crystal, case, theory, remark, magnetic moment of the Mn solute [μB]
Mn at the Σ5 (001) twist grain boundary in bcc Mo, "substituting for Mo, 2.01 solute atoms per nm²", DFT-LDA, the functionals differ on the solute's moment, 0.00
fluorite CoSi₂ Σ9 (221)[11̄0] symmetric tilt grain boundary with Mn replacing Co, solute coverage of 0.79 nm⁻², DFT (r2SCAN), "a lower, rearranged form isn't counted; the functionals differ on the solute's moment", 1.93